| Crystal | Space group | System | Theory | Remark | Result |
|---|---|---|---|---|---|
| AuIr<sub>2</sub>La<sub>6</sub>Te<sub>3</sub> | No. 12 | gold-197 Mössbauer spectra | r²SCAN+rVV10 | - | gold quadrupole splitting Δ 0.69 mm/s; electric field gradient (EFG) V<sub>zz</sub> at gold nuclei 6.18 ×10²¹ V/m²; electric field gradient asymmetry η at the gold nucleus 0.55 |
| BaO<sub>4</sub>W-II | - | substitutional Ta on the W site (TaW), Wyckoff site 4e at 0.01, 0.16, 0.42, growth conditions giving the lowest defect formation energy | r²SCAN with HSE06 band edges | further charges may be stable | formation energy for E<sub>F</sub> in the middle of the band gap 0.47 eV |
| AlO<sub>6</sub>TeY | No. 163 | vacant Te site (VTe) | r²SCAN with HSE06 band edges | - | unpaired-electron count n<sub>unp</sub> at a net charge of +4 0.00; unpaired-electron count n<sub>unp</sub> at a net charge of +3 1; unpaired-electron count n<sub>unp</sub> at a net charge of +2 2 |
| Fe<sub>2</sub>MoV | No. 123 | - | r²SCAN + spin-orbit coupling | - | local orbital moment on Mo for spin quantisation along the c axis 0.012 Bohr magnetons; m<sub>L</sub>(Mo) with spins along the a direction 0.010 Bohr magnetons |
| GeIn<sub>2</sub>Se | No. 122 | - | r²SCAN+rVV10 | - | In c-axis RMS displacement at 298 K 0.125 Å; rms displacement of In perpendicular to c at 298 K 0.125 Å; Ge c-axis RMS displacement at 298 K 0.117 Å; rms displacement of Ge perpendicular to c at 298 K 0.120 Å; Se c-axis RMS displacement at 298 K 0.111 Å; rms displacement of Se perpendicular to c at 298 K 0.110 Å |
| CaNNi | No. 123 | - | r²SCAN | - | cohesive energy per atom 4.58 eV per atom; D<sub>calc</sub> 4.21 g cm⁻³ |
| MnMoV<sub>4</sub> | No. 164 | - | r²SCAN + spin-orbit coupling | - | local orbital moment on Mn for spin quantisation along the c axis 0.006 Bohr magnetons; m<sub>L</sub>(Mn) with spins along the a direction 0.009 Bohr magnetons |
| FeGaNbNi | No. 119 | - | r²SCAN | With all its spins parallel, the crystal lies 26 meV per spin above this order in r2SCAN, which is far more than in the model. So its spins don't follow the model, and none of these values can be relied on | Weiss constant θ 436 K |
| LaScAu | P4/nmm | 197Au Mössbauer spectrum | r²SCAN | - | gold quadrupole splitting Δ 1.26 mm/s; electric field gradient (EFG) V<sub>zz</sub> at gold nuclei 11.9 ×10²¹ V/m²; electric field gradient asymmetry η at the gold nucleus 0.00 |
| LuO<sub>8</sub>RbS<sub>2</sub> | No. 13 | calculated at 600 K | r²SCAN | - | median phonon mean free path for heat conduction 3.7 nm; thermal-conductivity-weighted median phonon lifetime 1.9 ps |
| MgMnRu<sub>2</sub> | No. 123 | - | r²SCAN + spin-orbit coupling | - | local orbital moment on Ru for spin quantisation along the c axis 0.062 Bohr magnetons; m<sub>L</sub>(Mn) with spins along the a direction 0.027 Bohr magnetons; m<sub>L</sub>(Ru) with spins along the a direction 0.052 Bohr magnetons |
| C22H26CdCl2N6O12 | P-1 | - | r²SCAN+rVV10 shifted to the HSE06 gap | - | Abbe coefficient 9.9 |
| FeHfMnNb | No. 99 | - | r²SCAN | - | T<sub>N</sub> 354 K; magnon energy bandwidth 303 meV; maximum spin-wave velocity 35 km/s; smallest spin wave velocity 22 km/s |
| BaIr2Ge2 | Fddd | - | r²SCAN | - | Ir quadrupolar coupling constant C<sub>Q</sub> (absolute value) 197 MHz; highest Ir NQR frequency 108 MHz |
| Hf<sub>4</sub>O<sub>24</sub>P<sub>6</sub>Sr | No. 148 | calculated at 300 K | r²SCAN | - | a-axis lattice thermal conductivity of a single 100 nm grain 1.1 W/(m K); phonon thermal conductivity in the b direction inside one 100 nm grain 1.1 W/(m K); lattice thermal conductivity along the c axis within a single 100 nm grain 1.1 W/(m K) |
| Al<sub>2</sub>Ir<sub>2</sub>RhSnY<sub>3</sub> | No. 38 | iridium-193 Mössbauer spectra | r²SCAN | - | iridium quadrupole splitting Δ 4.87 mm/s; electric field gradient (EFG) V<sub>zz</sub> at iridium nuclei 31.3 ×10²¹ V/m²; electric field gradient asymmetry η at the iridium nucleus 0.21 |
| Ba<sub>8</sub>In<sub>8</sub>O<sub>19</sub> | No. 8 | - | r²SCAN + spin-orbit coupling | The holes are so heavy that they may hop rather than move in bands, which the calculation assumes | Seebeck coefficient α (undoped, direction of maximum σ, T = 900 K) -1045 μV/K; intrinsic thermopower along the second most conductive direction at 900 K -905 μV/K; zero-doping Seebeck coefficient at 900 K in the third most conductive principal direction -941 μV/K |
| Ag<sub>5</sub>Au<sub>2</sub>Pd<sub>5</sub> | No. 12 | gold-197 Mössbauer spectra | r²SCAN | - | gold quadrupole splitting Δ -0.49 mm/s; electric field gradient (EFG) V<sub>zz</sub> at gold nuclei -4.39 ×10²¹ V/m²; electric field gradient asymmetry η at the gold nucleus 0.54 |
| Sc4MgC2Se | P-6m2 | - | r²SCAN | - | d<sub>NN</sub>(Sc–C) 2.30 Å; d<sub>NN</sub>(Sc–Se) 2.73 Å; d<sub>NN</sub>(Mg–Mg) 3.42 Å |
| Si<sub>3</sub>Ge(112) [diamond structure (110)]/GeSb<sub>2</sub>Te<sub>4</sub>(0001) | - | - | r²SCAN+rVV10 with HSE06 band edges | this method missed its lab check | band offset VBM(Si<sub>3</sub>Ge) − VBM(GeSb<sub>2</sub>Te<sub>4</sub>) -0.31 eV; band offset CBM(Si<sub>3</sub>Ge) − CBM(GeSb<sub>2</sub>Te<sub>4</sub>) 0.39 eV |
| AuPtY | No. 107 | gold-197 Mössbauer spectra | r²SCAN | - | gold quadrupole splitting Δ -1.48 mm/s; electric field gradient (EFG) V<sub>zz</sub> at gold nuclei -13.9 ×10²¹ V/m²; electric field gradient asymmetry η at the gold nucleus 0.00 |
| C<sub>12</sub>H<sub>11</sub>Cl<sub>2</sub>HgNOS | No. 2 | - | r²SCAN+rVV10 | - | electric field gradient (EFG) V<sub>zz</sub> at mercury nuclei -50.8 ×10²¹ V/m²; electric field gradient asymmetry η at the mercury nucleus 0.42 |
| La6CAs2 | P21/c | - | r²SCAN+rVV10 | - | unscreened plasma frequency 1.09 eV; RMS Fermi velocity 1.60 ×10⁵ m/s; bulk resistivity × electron mean free path 69.3 ×10⁻¹⁶ Ω m²; minimum unscreened plasma frequency 0.92 eV; ω<sub>p</sub>,max 1.24 eV; ρ × λ (best axis) 54.9 ×10⁻¹⁶ Ω m² |
| Al<sub>2</sub>Nb<sub>3</sub>Pt<sub>4</sub> | No. 12 | - | r²SCAN | - | spectral width of the hyperbolic regime 0.00 eV |